| compound | case | method | remark | result |
|---|---|---|---|---|
| 0.5 ML O(3-fold hollow)/Mo(110)-(2×1) | C atom (bonded to 3 H and S) of intact adsorbed MeSH, coverage 0.89 per nm² | r2SCAN+rVV10 | at best metastable, as a reacted form is lower | bond length d(C-H) 1.09 Å; bond length d(C-S) 1.81 Å; z coordinate relative to the highest non-hydrogen atom of the slab without adsorbate 2.2 Å |
| one Na atom on defective free-standing monolayer 1H-MoS₂ (a single V_S in the upper face) under 2% biaxial tension | where it lands from above, in a periodic sheet of 80 atoms | r2SCAN+rVV10 | - | HOMO energy referenced to vacuum at the atom-bearing face -5.07 eV; LUMO energy relative to the vacuum level on the atom's side -4.48 eV |
| monoclinic (P21/c) Hf0.5Zr0.5O2 with Ga on 6.25% of the cation sites and compensating vacancies on 1.56% of the O sites | clamped to the polar phase's (111) plane at -1% biaxial strain, in its own lowest orientation, one quasi-random Hf15Zr15Ga2O63 cell | r2SCAN+rVV10 | the monoclinic phase is strongly distorted | effective coordination number of O 3.1; mean bond length around O 2.106 Å |
| H₂SO₄-induced splitting of MoO₂(OH)-OMoO₂OH (MoO₃ model cluster) at its Mo–O bond under aqueous conditions | 3 further explicit waters, etchant at 1 mol/L, its parts already together, a path on which the metal first binds the new group | r2SCAN-D4/SMD//B3LYP-D4 | this method missed its lab check; no saddle was found, so a constrained structure stands in for it; in ωB97M-V/SMD it lies below a neighboring minimum, so is no barrier from that side; includes the metal's uptake of water; the metal may hold too few waters; forms with a further bridge, which can be much lower, were left out | ΔG of TS2 vs. separated reactants (Mo–O cleavage, 25 °C) 29.0 kJ mol⁻¹ |